| crystal | symmetry | theory | real dielectric function ε_1(633 nm) | Im(ε) at 633 nm |
|---|---|---|---|---|
| YCu₁₂ | I4/mmm | DFT-r2SCAN | -10 | 11 |
| CaRu₂Zn₂C | P4/mmm | DFT-r2SCAN | 8.9 | 15 |
| Ba₂Sn₃Sb | Fmmm | DFT-r2SCAN | 2.3 | 15 |
| SrZnSb2 | I4/mmm | r²SCAN+rVV10 | 7.2 | 4.2 |
| LaNbIr₂Al | I4̄m2 | DFT-r2SCAN | 2.4 | 17 |
| Ti₆CTe | R3̄m | DFT-r2SCAN | 6.7 | 26 |
| CaRhZn₄ | Pmma | DFT-r2SCAN | -13 | 15 |
| Mg₂Pd₂₁P₆ | Fm3̄m | DFT-r2SCAN | -6.0 | 19 |